Formula	Symmetry	Case	Method	Average nearest-neighbor distance [Å]	Shortest bond length from Sr to its first coordination sphere [Å]	Maximum first-shell Sr–neighbour separation r_max [Å]
Cu1 I1 O2 Sr2	R-3m, #166	-2.4% biaxial strain in the (0001) plane, other dimensions held	DFT-HSE06	2.271	2.397	2.397